First-principles data

the gas-phase reaction Sn(GeH3)Cl3 → SnCl3 + GeH3 | CCSD(T)//PBE0-D3(BJ) | bond dissociation enthalpy at 298 K: 263.4 kJ mol⁻¹
gas-phase reaction GaCl2(NEt2) → GaCl2 + NEt2 | PBE0-D3(BJ) (remark: not checked against measurements) | bond dissociation enthalpy at 298 K: 290.7 kJ mol⁻¹ | reaction entropy at 298 K and 1 bar: 189 J/(mol K)